First-principles data

At the HSE06+D3(BJ) level, Al substituting for S (AlS) (site 2 of 3) in ZrS<sub>3</sub> [No. 11] (on 1 of 36 sublattice sites) shows a calculated largest energy gap near the Fermi level of 0.832 eV and a calculated energy gap between occupied and unoccupied states of 0.000 eV. Experimentally, undoped ZrS3 (monoclinic, P21/m) has an optical gap of 2.17 eV (single crystal, optical transmission).
According to PBE0, ordered Ge<sub>0.875</sub>Si<sub>0.125</sub> [No. 1] has a calculated largest energy gap near the Fermi level of 1.593 eV and a calculated energy gap between occupied and unoccupied states of 1.593 eV.